Crystal & Symmetry & Case & Method & Remark & Result \\
\hline
alpha-cristobalite GeO2 & P41212 & +2.4% biaxial strain in the (001) plane & DFT (LDA) & - & lowest zone-center optical phonon frequency (negative if imaginary) 71.46 cm⁻¹ \\
CrWN2 & P-3m1 & - & DFT-PBE & doubtful & V/N 9 Å³ per atom \\